## ZB gallium arsenide, pair made of tin at the gallium position and a vacant arsenic site, charge +2, atom: As with 3 Ga at 2.44 to 2.48 Å and 1 Sn at 2.70 Å, 2.7 Å from the defect
PBEsol ΔSCF on r²SCAN geometries results
remark: such values missed their lab check; one k-point can split like atoms by about 0.3 eV
As 3d binding energy shift with respect to the pristine bulk: 0.35 eV

## c-boron arsenide, pair made of beryllium at the boron position and interstitial hydrogen, charge 0, atom: As with 1 H at 1.63 Å, 3 B at 2.06 to 2.07 Å and 1 Be at 2.44 Å, 1.6 Å from the defect
r²SCAN ΔSCF results
remark: such values missed their lab check; one k-point can split like atoms by about 0.3 eV
As 3d binding energy shift with respect to the pristine bulk: 0.41 eV
initial-state contribution to the As 3d core-level shift relative to the perfect crystal: 0.53 eV
final-state relaxation contribution to the As 3d BE shift from the perfect-lattice value: -0.12 eV

## cubic aluminum arsenide, scandium at the aluminum position, charge 0, atom: As with 3 Al at 2.44 to 2.45 Å and 1 Sc at 2.60 Å, 2.6 Å from the defect
r²SCAN ΔSCF results
remark: such values missed their lab check; one k-point can split like atoms by about 0.3 eV
As 3d binding energy shift with respect to the pristine bulk: -0.23 eV
initial-state contribution to the As 3d core-level shift relative to the perfect crystal: -0.25 eV
final-state relaxation contribution to the As 3d BE shift from the perfect-lattice value: 0.02 eV

## Al2O3/As-terminated GaAs(001), As atom (bonded to 2 Ga at 2.40 to 2.42 Å and 1 Al at 2.68 Å; 0.0 Å from the defect's centre; 0.7 Å into the GaAs from the interface) at an As dangling bond (backed by two Ga and one Al) (charge -1; 0.7 Å into the GaAs from the interface) in a stack
r²SCAN ΔSCF on HSE06 geometries results
remark: atoms' shifts narrowly missed their lab check; one small model of the interface
As 3d XPS chemical shift relative to the average binding energy inside defect-free GaAs: -1.08 eV

## CuAu-I ordered InGaAs2, pair made of tellurium at the arsenic position and a vacant indium site, In and Ga in alternate (001) planes (the real alloy is mostly random), charge -2, atom: As with 2 Ga at 2.45 to 2.46 Å and 1 In at 2.61 Å, 2.2 Å from the defect
r²SCAN ΔSCF results
remark: such values missed their lab check; one k-point can split like atoms by about 0.3 eV
As 3d binding energy shift with respect to the pristine bulk: -0.92 eV
initial-state contribution to the As 3d core-level shift relative to the perfect crystal: -0.88 eV
final-state relaxation contribution to the As 3d BE shift from the perfect-lattice value: -0.04 eV